{"compound": "one S atom on free-standing graphene with a four-atom hole (one C and its three neighbours)", "method": "r²SCAN+rVV10", "remark": "bonds of the sheet break open; only between two bound sites, not for getting free; leaving the opening costs more", "zero-point correction to the barrier for crossing the sheet from where the species lands [eV]": -0.01}